Computed values

According to PBEsol, Ti4NbN5 in #166 has a unit cell dimension a of 2.989 Å, a c-axis lattice parameter of 36.98 Å, a D_calc of 6.172 g/cm³, an average nearest-neighbor distance of 2.110 Å, a minimum first-shell coordination distance d_min of Nb of 2.189 Å and a longest Nb bond length in the first coordination shell of 2.189 Å.

According to PBEsol, Fe3NiB2 in #42 (-2% uniaxial strain along [001]) has an average volume per atom of 8.6 Å³ per atom.

At the PBE level, TaNb3O8 in C2/m shows an E_f of -2.57 eV/atom.

At the HSE06@PBE level, ordered AlP0.5As0.5 in #160 (+0.75% uniaxial strain along [11-20]) shows a calculated bandgap energy of 2.05 eV.

At the PBE level, an atomically thin sheet of MoTe2 shows a calculated bandgap energy of 1.21 eV.

At the PBEsol level, Ge2GaSb3Te4Se4 in #8 shows an average volume per atom of 27.5 Å³ per atom.

At the PBEsol level, ordered Ga0.75Al0.25N in #8 (+3% uniaxial strain along [001], other dimensions held) shows an average nearest-neighbor distance of 1.939 Å, a minimum first-shell coordination distance d_min of Ga of 1.954 Å and a longest Ga bond length in the first coordination shell of 1.986 Å.

According to PBEsol, IrAl5 in #167 has a D(E) averaged from about 0.4 eV below to about 0.4 eV above EF of 0.411 states/eV per atom.

According to rev-vdW-DF2, β-Pb3P2O8 in R-3m (+1% biaxial strain in the (11-20) plane) has a strain energy per atom of 0.393 meV atom⁻¹ and a ⟨σ∥⟩ (tension positive) of 0.725 GPa.

According to GFN1-xTB (tight binding), ordered InAs0.75P0.25 in #215 has an isotropic shear modulus μ (Hill approximation) of 14.99 GPa, an isotropic Young's modulus in the Voigt–Reuss–Hill (VRH) scheme of 41.30 GPa, an elastic stiffness c11 of 70.21 GPa, an elastic stiffness c12 of 49.53 GPa, an elastic stiffness c44 of 19.22 GPa and a polycrystalline Poisson's ratio ν (Hill average) of 0.378.

At the MACE-MPA-0 (machine-learned potential) level, ZrSiC2 in #156 (-2% biaxial strain in the (0001) plane) (remark: without LO-TO splitting) shows a highest Γ-point phonon frequency of 724 1/cm.

At the PBE+D3(BJ) level, HfSSe in #156 shows a unit cell dimension a of 3.655 Å, a c-axis lattice parameter of 5.926 Å, a D_calc of 7.012 g/cm³ and an average nearest-neighbor distance of 2.579 Å.

At the r2SCAN+rVV10 level, moncheite (PtTe2) (+2% biaxial strain in the (10-10) plane) shows a D(E) averaged from about 0.2 eV below to about 0.2 eV above EF of 0.400 states/eV per atom.

At the PBE+D4 level, As2SeTe2 in #166 shows an average volume per atom of 25.8 Å³ per atom.

According to rev-vdW-DF2, fluorite MgF2 in #225 has an electron effective mass m* of 0.50 mₑ.

According to PBEsol, Ge7C in #215 has a unit cell dimension a of 5.401 Å, a D_calc of 5.485 g/cm³ and an average nearest-neighbor distance of 2.224 Å.